1. hafnium cobalt nickel silicide HfCoNiSi₃ in R3m: PET-OMat-S (machine-learned potential) V/N 14.6 A^3/atom
2. vanadium molybdenum boride VMoB₃ in Amm2, m/n superlattice, m = 1, n = 1: HSE06 V/N 8.7 A^3/atom
3. Sc₂SbS in R3̄m: r2SCAN V/N 21.3 A^3/atom
4. AuCoCaSiGe in P4̄m2, m/n superlattice, m = 4, n = 4: PET-OMat-S (machine-learned potential) V/N 17.9 A^3/atom
5. Ba-Ca-Mg-Cd compound Ba₂Ca₂Mg₃Cd in Cmm2, m/n superlattice, m = 2, n = 2: PBEsol V/N 33.3 A^3/atom
6. TaWRh4Ni2 in Amm2, 3 + 3 superlattice: r2SCAN V/N 13.5 A^3/atom
7. hafnium tin nitride Hf₃SnN in Cmcm: PET-OMat-S (machine-learned potential) V/N 17.8 A^3/atom
8. ruthenium nickel aluminum carbide Ru₂Ni₄Al₂C in P4/mmm: PET-OMat-S (machine-learned potential) V/N 11.8 A^3/atom